Compound & Case & Functional & Remark & Result \\
\hline
amorphous InZnO_x (In/Zn = 5/1) & In atom (bonded to 6 O at 2.04 to 2.47 Å), defect-free, quenched sample 6 & HSE06 on r²SCAN geometries & such values missed their lab check, which had only other elements; a learned potential made the glass & quadrupole coupling C_Q of ¹¹⁵In -233 MHz \\
non-crystalline In–Ga–Zn oxide with [In]:[Ga]:[Zn] = 3:1:1 & In atom (neighbours O at 2.07, 2.14, 2.15, 2.19 and 2.34 Å; nearest metal In at 3.29 Å; 2.66 Å from the defect) at an O vacancy (charge +2; the missing O was bonded to 4 In; nearest metals In at 2.2 Å, In at 2.6 Å, In at 2.7 Å, In at 3.1 Å and In at 3.6 Å) & HSE06 on r²SCAN geometries & such values missed their lab check, which had only other elements; a learned potential made the glass & quadrupole coupling C_Q of ¹¹⁵In 152 MHz; field-gradient asymmetry η 0.41 \\
non-crystalline In–Ga–Zn oxide with [In]:[Ga]:[Zn] = 2:3:1 & In atom (with a share of the trapped electrons; neighbours O at 2.19, 2.19, 2.32 and 2.42 Å; nearest metal Ga at 2.59 Å; 1.88 Å from the defect) at an O vacancy (charge 0; the missing O was bonded to 2 In, 1 Ga and 1 Zn; nearest metals In at 1.9 Å, Ga at 2.2 Å, Zn at 2.4 Å, In at 2.8 Å and Ga at 3.5 Å) & HSE06 on r²SCAN geometries & such values missed their lab check, which had only other elements; a learned potential made the glass; the sign means little, as η is near 1 & quadrupole coupling C_Q of ¹¹⁵In -249 MHz; field-gradient asymmetry η 0.92 \\
amorphous InGaO_x (In/Ga = 3/1) & In atom (bonded to 6 O at 2.06 to 2.59 Å), defect-free, quenched sample 7 & DFT (r2SCAN) & such values missed their lab check, which had only other elements; a learned potential made the glass & quadrupole coupling C_Q of ¹¹⁵In -245 MHz; field-gradient asymmetry η 0.76 \\
non-crystalline In–Ga–Zn oxide with [In]:[Ga]:[Zn] = 2:1:3 & In atom (bonded to 4 O; to 5 O without the defect; 3.06 Å from the defect) at an O vacancy holding two H (charge +2; as one H on metal and a hydroxyl; the missing O was bonded to 4 In; nearest metals In at 2.2 Å, In at 2.2 Å, In at 2.5 Å, Zn at 3.0 Å and In at 3.1 Å) & DFT (r2SCAN) & such values missed their lab check, which had only other elements; a learned potential made the glass; includes a lasting rearrangement of the glass & quadrupole coupling C_Q of ¹¹⁵In 345 MHz; field-gradient asymmetry η 0.86 \\
amorphous InGaO_x (In/Ga = 2/1) & In atom (bonded to 5 O; 2.54 Å from the defect) at interstitial H (charge -1; as a hydroxyl; nearest metals In at 2.5 Å, In at 2.6 Å, In at 2.7 Å, Ga at 2.8 Å and Ga at 3.1 Å) & HSE06 on r²SCAN geometries & such values missed their lab check, which had only other elements; a learned potential made the glass; metals trap two of the electrons, and in HSE06 such forms are almost never as stable as charge +1; includes a lasting rearrangement of the glass & quadrupole coupling C_Q of ¹¹⁵In -272 MHz \\
amorphous InZnO_x (In/Zn = 2/1) & In atom (bonded to 5 O at 2.07 to 2.23 Å) (the higher in coupling of 2 such), defect-free, quenched sample 5 & DFT (r2SCAN) & such values missed their lab check, which had only other elements; a learned potential made the glass & quadrupole coupling C_Q of ¹¹⁵In -202 MHz; field-gradient asymmetry η 0.59 \\